{"formula": "Ir2CoNi", "sg": "I-4m2", "case": "(100) surface, 3.6 Å film", "xc": "HSEsol", "remark": "doubtful", "work function [eV]": 5.15}
{"formula": "Rh2CoAl4", "sg": "P4/mmm", "case": "neutral Co on the Rh site (site 2 of 2), 28-atom supercell, referenced to the pure elements", "xc": "DFT (PBEsol)", "formation energy [eV]": 0.98}
{"formula": "ordered CuIn0.5Ga0.5Te2", "sg": "I-42m", "case": "Al substitutional on In, site fraction 1/4", "xc": "DFT (PBEsol)", "energy of substitution [eV]": -0.19}
{"formula": "Ru2IrO6", "sg": "P-3m1", "case": "(10-11) surface, 11.2 Å film", "xc": "DFT (PBEsol)", "calculated Eg [eV]": 0.00}
{"formula": "Sr2Au3Ga4Sb", "sg": "C222", "case": "Zn substitutional on Ga (site 1 of 3), site fraction 1/12", "xc": "DFT (PBEsol)", "D(E) averaged from about 0.4 eV below to about 0.4 eV above EF [states/eV per atom]": 0.399}
{"formula": "ScAg3As2O8", "sg": "C2/m", "xc": "DFT (PBEsol)", "average volume per atom [Å³/atom]": 13.2}
{"formula": "ordered InP0.5As0.5", "sg": "Cm", "case": "neutral P vacancy (site 2 of 4), supercell of 32 atoms", "xc": "r2SCAN meta-GGA", "average outward relaxation of the first-neighbor shell around the defect [angstrom]": -0.293, "maximum host-atom displacement Δr_max [angstrom]": 0.554}
{"formula": "MgLaNi2Ga2", "sg": "P-3m1", "case": "(11-20) surface, 6.3 Å thick film", "xc": "r2SCAN meta-GGA", "work function [eV]": 3.89}